Simulation summary

With ωB97M-V/SMD//B3LYP-D4, we obtain for the aqueous-phase oxidation of Ga(OH)₂(H₂O)-SbH₂ (a model cluster for GaSb) with H₂O₂ at the Ga-Sb bond (3 further explicit waters, etchant at 1 mol/L, multistep oxidation) (remark: this method missed its lab check; the change with temperature is unreliable; B3LYP-D4 and ωB97M-V disagree, so the saddle may be misplaced; probably too high, as this functional overestimates saddles with a long O-O bond; the metal has fewer neighbors than in many solids, so may react far more easily than its film; the metal may hold too few waters; ωB97M-V's barriers on metals are below measured ones) a log₁₀(k_TST/s⁻¹) per bond (80 °C, [etchant] = 1 M) of -4.6.